formula	space group	method	computed electronic band gap [eV]	measured
AlAs (aluminum arsenide)	P4_2/mnm	LDA	1.28	AlAs (F-43m): band gap 2.15 eV (300 K)